According to SevenNet-l3i5 (machine-learned potential), BaPd2Cd in Pmmn (remark: without LO-TO splitting) has a highest-frequency Γ mode without LO–TO splitting of 194 1/cm.
According to PET-MAD-S 1.6 (machine-learned potential), Zr5N4 in R-3m (remark: without LO-TO splitting) has a highest-frequency Γ mode without LO–TO splitting of 483 1/cm.
According to PET-MAD-S 1.6 (machine-learned potential), tetragonal Mg4CsN2As in #123 (remark: without LO-TO splitting) has a highest-frequency Γ mode without LO–TO splitting of 475 1/cm.
At the r2SCAN level, triclinic GaCuCl3Br in #1 (remark: without LO-TO splitting) shows a highest-frequency Γ mode without LO–TO splitting of 351 1/cm.